First-principles data

1. cubic LaZn(111) covered by cubic LaMg2(111): r²SCAN+rVV10 W_sep 1.93 J/m², d_min (film–substrate) 2.71 Å, contact potential difference -0.32 eV
2. P63mc CdS(10-10) on P3121 Te(10-10): r²SCAN+rVV10 W_sep 0.28 J/m², d_min (film–substrate) 2.89 Å, interfacial dipole 0.74 eV